With hybrid DFT (HSE06), we obtain for Zr12Al5InN6 [P-62m] (remark: doubtful: it includes the strain energy of another functional's geometry) a ΔE_mix vs. P63/mmc Zr2InN and P63/mmc Zr2AlN of 3.439 meV/atom.